Simulation summary

## ordered W0.5Mo0.5Si2 in I4_1/amd, tetragonal
GGA-PBEsol results
density of states within about 0.4 eV of the Fermi level: 0.122 states/eV per atom

## Pb2CaTa3O9 in P4/mmm, -0.5% biaxial strain in the (001) plane
GGA-PBEsol results
density of states within about 0.4 eV of the Fermi level: 0.349 states/eV per atom
energy relative to the unstrained cell: 1.041 meV/atom
mean in-plane stress, positive in tension: -2.284 GPa

## Mn-Pd-Al compound MnPd2Al in I4/mmm, tetragonal
GGA-PBEsol results
remark: not the ground state
density of states within about 0.4 eV of the Fermi level: 0.539 states/eV per atom
largest spin moment on one atom: 3.737 μB
experiment: MnPd2Al (phase not stated): ordered moment = 4.4 μB (for Mn, disordered, neutron diffraction)

## Co4Hf4Si7 in I4/mmm, +2% uniaxial strain along [001]
LAK results
density of states within about 0.4 eV of the Fermi level: 0.403 states/eV per atom

## hafnium tantalum tungsten carbide (Hf2Ta3WC6) in Cm, monoclinic, biaxially strained by +1% in the (001) plane
GGA-PBEsol results
density of states within about 0.4 eV of the Fermi level: 0.314 states/eV per atom

## W3TlO9 in P6mm, -3.6% biaxial strain in the (10-10) plane
GGA-PBEsol results
density of states within about 0.4 eV of the Fermi level: 0.140 states/eV per atom

## scandium iron carbide (Sc2Fe17C3) in R-3m, rhombohedral
revPBE results
density of states within about 0.4 eV of the Fermi level: 0.997 states/eV per atom
spin polarisation near the Fermi level: -6.33 %
largest spin moment on one atom: 2.401 μB

## Nb4AlC3 MAX phase, +2.4% [1-100]/[11-20] shear strain
GGA-PBE results
density of states within about 0.4 eV of the Fermi level: 0.297 states/eV per atom
energy relative to the unstrained cell: 3.647 meV/atom
shear stress: 3.637 GPa

## Co3Pd2 in I4/mmm, no spin
SCAN results
density of states within about 0.4 eV of the Fermi level: 2.109 states/eV per atom

## Ca-Pb-Co compound CaPb9Co2 in P6/mmm, hexagonal
LDA results
density of states within about 0.4 eV of the Fermi level: 0.734 states/eV per atom
largest spin moment on one atom: 0.000 μB

## niobium tungsten oxide (Nb3WO8) in P2/m, monoclinic, -1% uniaxial deformation along [010]
GGA-PBE results
density of states within about 0.4 eV of the Fermi level: 0.443 states/eV per atom
uniaxial stress, positive in tension: -2.833 GPa

## FePt3 in P4/mmm, at 6 GPa
RPBE results
density of states within about 0.4 eV of the Fermi level: 0.859 states/eV per atom
largest spin moment on one atom: 3.332 μB
experiment: FePt3 (Cu3Au type, Pm-3m) at ambient pressure: ordered moment = 3.3 μB (for Fe, atomically ordered, neutron diffraction)